DFT results

gaseous Ir(PMe3), name: (trimethylphosphine)iridium
functional: ωB97M-V//ωB97X-D3(BJ)
remark: not checked against measurements
vertical IP: 6.71 eV
IE_ad: 6.53 eV